r2SCAN meta-GGA predicts that ScVO$_2$(SeO$_3$)$_2$ (001) (P2$_1$/c) (O$_2$Se-terminated, with O beneath) has a directionally averaged tensile surface stress of 0.4 N/m.
r2SCAN meta-GGA gives the (100) surface of ZrIr (Pm-3m) (ending in half a plane of Ir over Zr) a directionally averaged tensile surface stress of 1.7 N/m.
r2SCAN meta-GGA gives the (101) surface of powellite (calcium molybdenum oxide) (CaO-terminated, with O beneath) a directionally averaged tensile surface stress of -0.1 N/m.
r²SCAN+rVV10 gives ordered SrTe$_{0.75}$S$_{0.25}$ (10-1) (P2/c) (Sr-terminated, with Sr$_2$Te$_3$S beneath) a directionally averaged tensile surface stress of 0.7 N/m.
r2SCAN meta-GGA predicts that the (001) surface of Ba3Sb2O6 (P-1) (ending in Ba over Sb) has a directionally averaged tensile surface stress of -0.1 N/m.
r²SCAN+rVV10 gives the (101) surface of Sn3Te2S (Immm) (ending in Sn over Te) a directionally averaged tensile surface stress of 0.0 N/m.
r²SCAN+U gives the BaNiO2 (110) surface (Cmcm, No. 63) (top layer Ba, then O) a directionally averaged tensile surface stress of 1.4 N/m.
r²SCAN+rVV10 gives the (100) surface of BiSeBr (Pnma) (ending in Se over Bi) a directionally averaged tensile surface stress of 0.0 N/m.
r2SCAN meta-GGA gives Fe$_3$Al$_2$Si$_4$ (100) (Cmcm) (Fe$_3$Al$_2$Si$_4$-terminated, with Fe$_3$Al$_2$Si$_4$ beneath) a directionally averaged tensile surface stress of 1.4 N/m.
r2SCAN meta-GGA gives Gd$_6$BiO$_{12}$ (14-50) (R-3) (terminated by 2 O, with Gd$_6$BiO$_8$ beneath) a directionally averaged tensile surface stress of 0.8 N/m.
r2SCAN meta-GGA predicts that D019 MoCo$_3$ (10-10) (terminated by 2 Co, with MoCo beneath) has a directionally averaged tensile surface stress of 2.0 N/m.
r2SCAN meta-GGA predicts that CuBS$_2$ (100) (P2$_1$) (S-terminated, with Cu beneath) has a directionally averaged tensile surface stress of 0.2 N/m.
r2SCAN meta-GGA gives the (001) surface of CeRu2Si2 (I4/mmm) (ending in half a plane of Ce over Si) a directionally averaged tensile surface stress of 0.1 N/m.
r2SCAN meta-GGA predicts that Au$_3$SnP$_7$ (010) (P2$_1$/m) (terminated by a half-occupied layer of AuSnP, with Au beneath) has a directionally averaged tensile surface stress of 0.2 N/m.
r²SCAN+rVV10 gives B1 cerium monoantimonide (100) (CeSb-terminated, with CeSb beneath) a directionally averaged tensile surface stress of 0.7 N/m.
r2SCAN meta-GGA gives Mn$_2$CoAl$_2$B$_2$ (001) (Cmmm) (terminated by a half-occupied layer of Mn$_2$Co, with Al$_2$B$_2$ beneath) a directionally averaged tensile surface stress of 1.4 N/m.
r²SCAN+rVV10 predicts that chalcopyrite silver gallium diselenide (102) (Se-terminated, with Ag$_2$Ga$_2$Se$_2$ beneath) has a directionally averaged tensile surface stress of 0.4 N/m.
r2SCAN meta-GGA predicts that the (110) surface of Ir3Ge (I4/mcm) (ending in half a plane of Ir2Ge2 over Ir) has a directionally averaged tensile surface stress of 3.5 N/m.
r2SCAN meta-GGA predicts that BaGe$_2$F$_6$ (11-1) (C2/c) (F-terminated, with F (out of GeF), Ge (out of GeF) and F beneath) has a directionally averaged tensile surface stress of 0.3 N/m.
r2SCAN meta-GGA gives CePdSb$_2$ (100) (P4/nmm) (CePdSb$_2$-terminated, with CePdSb$_2$ beneath) a directionally averaged tensile surface stress of 0.8 N/m.
r2SCAN meta-GGA predicts that the (101) surface of Pd2Be (I4/mmm) (ending in Pd over Be) has a directionally averaged tensile surface stress of 1.5 N/m.
r2SCAN meta-GGA predicts that the (100) surface of Mn (I-43m) (ending in 2 Mn over 2 Mn and 4 Mn) has a directionally averaged tensile surface stress of 0.3 N/m.
r2SCAN meta-GGA predicts that the (001) surface of BiTa3O9 (P21/m) (ending in 2 O over Bi) has a directionally averaged tensile surface stress of -0.6 N/m.
r²SCAN+rVV10 predicts that GeAsTe$_3$ (10-12) (P-31m) (Te-terminated, with Te, GeAs, Te and Te beneath) has a directionally averaged tensile surface stress of 0.1 N/m.